rev-vdW-DF2//r²SCAN+rVV10 predicts that the reaction 1/2 F2(g) → F(surface) on Au(100) + 11.9 F/nm² (adsorbed on the bare surface) (1.34 nm^2 surface supercell) (remark: r2SCAN+rVV10 missed its lab check; a rebuilt layer, which a real surface needn't reach) has a mean differential reaction energy over the range from zero to this coverage of -1.70 eV and an average reaction energy from 8.9 per nm² to this coverage of -1.49 eV.
r²SCAN+rVV10 gives one N2 molecule on free-standing monolayer h-BN with a triangular 16-atom hole (ten B and six N) whose 12 rim atoms are replaced by O (the relaxed defect's two sides differ, and one is called the upper, in its physisorption well on the way in from above) a largest shift in position of a sheet atom of 0.04 Å and a net spin moment of 0.00 μB.
rev-vdW-DF2 predicts that CH3O adsorbed on Mo(321) precovered with 5.4 I per nm² (1.11 nm² cell) (remark: this method missed its lab check on clean surfaces) has a ΔE$_{f}$ (vs. CH$_{4}$(g), H$_{2}$O(g), H$_{2}$(g)) of -0.07 eV and an adsorption energy difference from the bare surface (positive if weaker) of 0.76 eV.
transition-state theory with Eckart tunneling on ωB97M-V//ωB97X-D3(BJ) gives the gas-phase abstraction Ti(N(CH3)2)2Cl2 + H → Ti(CH3NCH2)(N(CH3)2)Cl2 + H2 (remark: not checked against measurements) a log10 of the reaction efficiency k/k$_{coll}$ at 100 °C in the high-pressure limit of -4.8, a log10 of the reaction efficiency k/k$_{coll}$ at 200 °C in the high-pressure limit of -4.4, a log10 of the reaction efficiency k/k$_{coll}$ at 300 °C in the high-pressure limit of -4.0 and a log10 of the reaction efficiency k/k$_{coll}$ at 400 °C in the high-pressure limit of -3.8.
r²SCAN ΔSCF on r²SCAN+rVV10 geometries gives a surface Hf atom (bonded to 6 O, and to Cl of the adsorbate; 1.1 Å below the adsorbate-free surface's top heavy atom; one of 2 alike) beside intact adsorbed HfCl4 on OH-terminated m-HfO$_{2}$(001) (7.6 bridging OH nm⁻²) (adsorbed at a surface density of 0.95 × 10¹⁴ per cm²) (remark: its lab check passed, but had no case like this; partly dissociated, with a bond stretched by over 18%; its calibration, in a metal, may not carry over; less sure for a transition metal in a compound) an E$_{B}$(Hf 4f7/2) (adsorbate-free surface E$_{vac}$ = 0, calibrated to one experimental line) of 21.34 eV.
PBEsol (partly with r²SCAN force constants) + T-matrix gives C-site Mn in 4H-SiC in P6_3mc, hexagonal (4H polytype, quasi-cubic (k) C site, charge +1, 2 unpaired electrons, Mn relaxed off the site, like an interstitial beside a vacancy) (remark: not checked against measurements; the defect's scattering is probably a little low; a charged defect's resonance can depend on the cell's size; leaves out scattering by the defect's spin or reorientation; from a small supercell, whose images affect the defect strongly) a lowest-lying phonon scattering resonance frequency, phase-shift derived, sharp or broad of 4.1 THz.
transition-state theory on r²SCAN+rVV10 with RPBE's prefactor gives a stepped Ni(100) surface with a single Pd adatom at a close-packed step (remark: this method missed its lab check on barriers; the prefactor is assumed, and may be tenfold off) a frequency per pathway of exchange descent at the step edge at 25 °C of 9.1e-05 s⁻¹, a frequency per pathway of exchange descent at the step edge at 100 °C of 0.19 s⁻¹, a frequency per pathway of exchange descent at the step edge at 250 °C of 1100 s⁻¹ and a frequency per pathway of exchange descent at the step edge at 400 °C of 140000 s⁻¹.
RPBE//r²SCAN+rVV10 predicts that the reaction Hf(OH)4* → Hf vacancy + Hf(OH)4(g) at a top Hf atom (originally bonded to 6 F) on HfF$_{4}$ (100) (1.52 nm^2 surface supercell) (remark: not checked against measurements) has an E$_{des}$ of the etch product of 1.58 eV.
r²SCAN+rVV10 predicts that polar o-Hf$_{0.5}$Zr$_{0.5}$O$_{2}$ co-doped with cation-site La (3.12%) and anion-site H (1.56%) (no applied stress, one SQS realization with cell contents Zr$_{16}$Hf$_{15}$LaO$_{63}$H) has a mean static k value at fixed strain of 23.1, a static dielectric constant along the long a axis at fixed strain of 20.2, a b-axis static k value at fixed strain of 24.8 and a clamped static relative permittivity along the polar axis c of 24.5.
r2SCAN gives Mn substituting for Ni at the Σ5 (210)[001] symmetric tilt grain boundary in fluorite NiSi2 (substituting for Ni 1.9 Å from the boundary plane, one solute atom per 1.30 nm²) (remark: not checked against measurements) an impurity segregation energy with respect to a substitutional lattice site in bulk NiSi$_{2}$ (negative if bound) of 0.32 eV.
r²SCAN-D4//ωB97X-D3(BJ) predicts that the gas-phase addition MoO2(acac)2 + BCl3 → MoO(BCl2O)(acac)2Cl (acac: acetylacetonate) (remark: not checked against measurements) has an enthalpy of the singlet transition state for step 2 of 2 relative to the separated reactants at 298 K of -33.4 kJ/mol.
HSE06 predicts that the Hf$_{\mathrm{Al}}$-La$_{\mathrm{Al}}$ associate in sapphire (Al$_{2}$O$_{3}$) (charge +2, spin 1/2, about C1 symmetry, nucleus: O with 4 Al at 1.88 to 2.23 Å and 1 O at 2.08 Å, with the most spin) has a ¹⁷O HFC principal value A$_{ii}$ (lowest in magnitude) of 26.9 MHz, a ¹⁷O HFC principal value A$_{ii}$ (second largest in magnitude) of 27.1 MHz, a ¹⁷O principal hyperfine coupling constant (largest in magnitude) of -232 MHz and a core-polarization contribution to the ¹⁷O isotropic hyperfine coupling constant of 72.8 MHz.
RPBE//rev-vdW-DF2 predicts that an adlayer of AlF on Rh(100) (1.16 nm² cell) (remark: not checked against measurements) has a mean energy of adsorption per adsorbed species at 0.9 nm⁻² (more negative = stronger binding, zero = unbound) of -3.22 eV, a mean energy of adsorption per adsorbed species at 3.4 nm⁻² (more negative = stronger binding, zero = unbound) of -3.38 eV, a mean energy of adsorption per adsorbed species at 6.9 nm⁻² (more negative = stronger binding, zero = unbound) of -3.37 eV, a mean energy of adsorption per adsorbed species at 8.6 nm⁻² (more negative = stronger binding, zero = unbound) of -3.35 eV, a mean energy of adsorption per adsorbed species at 10.3 nm⁻² (more negative = stronger binding, zero = unbound) of -3.31 eV and a mean energy of adsorption per adsorbed species at 11.2 nm⁻² (more negative = stronger binding, zero = unbound) of -3.23 eV.
optB88-vdW//rev-vdW-DF2 predicts that the reaction Ru(hfac)2(CO)2* → Ru(CF3C(O)CC(CF3)O)(hfac)(CO)2* + H* on Ru(0001) precovered with 15.7 Zn per nm² (1.59 nm² cell, hfac: hexafluoroacetylacetonate) (remark: the same calculation in rev-vdW-DF2 missed its lab check on clean surfaces' barriers; the barrier may be too high, as the path starts above the reactants' lowest state; the clean surface was searched harder than the layer; it binds differently on the clean surface) has a transition-state energy relative to that on the clean surface, both referenced to the gas phase of 3.96 eV.
HSE06 on r²SCAN geometries gives an In atom (with a share of the trapped electrons; neighbours O at 2.14, 2.18, 2.19, 2.19 and 2.38 Å; nearest metal In at 2.79 Å; 2.05 Å from the defect) at an O vacancy (charge 0; the missing O was bonded to 4 In; nearest metals In at 2.0 Å, In at 2.1 Å, In at 2.5 Å, In at 2.7 Å and Ga at 3.4 Å) in amorphous indium gallium zinc oxide with an atomic ratio of In:Ga:Zn = 4:1:1 (remark: such values missed their lab check, which had only other elements; a learned potential made the glass) a ¹¹⁵In nuclear quadrupole coupling constant (C_Q) of -89 MHz and a quadrupolar asymmetry parameter η$_{Q}$ of 0.68.
TASK on r²SCAN+rVV10 geometries predicts that (0001)-oriented wurtzite-type AlN between Ru(0001) electrodes at zero bias (8 cation planes thick, hcp Ru strained to fit the film, abrupt single-domain model, with 1/3 N removed for each outermost cation at its top interface, polarized away from the top interface) (remark: not checked against measurements; sensitive to the k-mesh in the reference capacitor) has a change in electron barrier height at the top interface relative to the stoichiometric interface of -0.74 eV.